crystal & system & method & remark & O 1s binding energy shift without final-state effects, relative to the O average in the defect-free film [eV] & O 1s binding energy shift in the initial-state approximation, relative to the same atom without the defect [eV] \\
\hline
a-InGaZnO4 obtained at a quenching rate of 270 K ps⁻¹ & O atom (bonded to 2 In and 2 Zn; 2.85 Å from the defect) at an O vacancy (charge +2; the missing O was bonded to 1 In, 1 Ga and 2 Zn; nearest metals In at 2.2 Å, Ga at 2.4 Å, Zn at 2.4 Å, Zn at 2.5 Å and In at 3.6 Å) & r2SCAN & not checked against measurements; a learned potential made the glass; without the cell's charged background, about 0.2 eV higher per unit of positive charge; with the core hole its sign may differ & 0.20 & 0.58 \\